Computed values

compound, space group, functional, Debye temperature from elastic constants [K]
Ge₃C, "R3̄m, rhombohedral", DFT-PBEsol, 411.6
ordered GaAs₀.₈Sb₀.₂, "Imm2, orthorhombic", DFT-PBEsol, 312.9
Mg₂Cd₄TeSSe₄, "C2/m, monoclinic", PET-MAD-S 1.6 (machine-learned potential), 274.5
Ba₂SH₂, "P3̄m1, trigonal", DFT (LDA), 253.0
Sr₂AuAl, "R3m, rhombohedral", DFT-PBEsol, 144.1
CaAuCu, Imm2, DFT-PBEsol, 221.2
ScIn₃S₆, "R3, rhombohedral", DFT-PBEsol, 294.3
HfRu₂Ga, "P4/mmm, tetragonal", DFT-PBEsol, 367.9